Computed values

- ordered Mg0.25Zn0.75Se (P-43m), Pd_Zn center, atomically ordered alloy: hybrid DFT (HSE06) shortest Pd–Se bond length, q = +1 2.47 angstrom, displacement of Pd from the lattice site in charge state +1 0.01 angstrom, shortest Pd–Se bond length, q = 0 2.49 angstrom, displacement of Pd from the lattice site in charge state 0 0.15 angstrom, shortest Pd–Se bond length, q = -1 2.50 angstrom, displacement of Pd from the lattice site in charge state -1 0.15 angstrom